Calculated properties

With r2SCAN on HSE06 geometries, we obtain for a Cu dopant on a Si site (CuSi) in 3C-SiC [F-43m] (3C polytype, charge 0, spin 3/2, about Td symmetry, nucleus: Cu with 4 C at 2.01 Å, part of the defect and with the most spin) a spin density integrated over the atom's Voronoi cell of 0.685 electrons.